| Crystal | Symmetry | Method | Result | lab value |
|---|---|---|---|---|
| Ca3PbSe4 | I4/mmm | HSE | calculated min. direct gap 1.69 eV | - |
| ZnGaON | P3m1 | HSE | calculated min. direct gap 2.36 eV; density 5.89 g/cm^3 | - |
| AgTaO3 | R-3c | r²SCANh | calculated min. direct gap 3.30 eV; calculated band-gap energy (incl. SOC) 3.15 eV; density 9.28 g/cm^3; decomposition energy (negative if stable) -6 meV per atom | AgTaO3 (perovskite type): density 9.244 g/cm³ (X-ray cell volume) |
| HfGeO4 | I41/amd | HSE | calculated min. direct gap 6.19 eV | - |